crystal & system & method & remark & log10 uptake rate on Ru(0001) minus log10 uptake rate on Al2O3 at 150 °C & log10 uptake rate on Ru(0001) minus log10 uptake rate on Al2O3 at 250 °C & log10 uptake rate on Ru(0001) minus log10 uptake rate on Al2O3 at 350 °C \\
\hline
clean Ru(0001) vs. amorphous Al2O3 with 7.2 OH/nm² & initial uptake of bis(ethylcyclopentadienyl)ruthenium after the inhibitor aniline (100 Pa; a layer with a one-molecule gap in each cell wherever it stays), precursor partial pressure 10 Pa & transition-state theory on rev-vdW-DF2//r²SCAN+rVV10 (no better than guessing on published processes) & this method missed its lab check on sticking probabilities; first steps on ideal surfaces, not a film's selectivity; one patch of a glass that a learned potential made; the slab has a lower form; this approach missed its lab check on selectivity; uptake on Ru(0001) may be too high & 18.5 & 16.1 & 14.5 \\